Calculated properties

Task: estimate the PBE result for rhombohedral ScInN2 (R-3m) ((0001) biaxial strain, ε = -2%).
Answer: calculated E_g 1.70 eV

Q: What does HSE06@PBE give for Mg3CdZn2O6 (P3m1)?
A: The calculated direct gap E_g,dir is 2.152 eV.

Q: What does PBEsol give for tetragonal Ba2ZrTiO6 (P4/mmm)?
A: The mean atomic volume is 13.6 Å3/atom.

Task: estimate the PBE+D3(BJ) result for rhombohedral tantalum(IV) sulfide (R-3m).
Answer: unit cell dimension a 3.329 Å, unit-cell edge length c 17.83 Å, calculated density 7.136 g/cm^3 and average distance from each atom to its closest neighbor 2.466 Å
When TaS2 (phase not stated) is measured, the density is 6.86 g/cm³.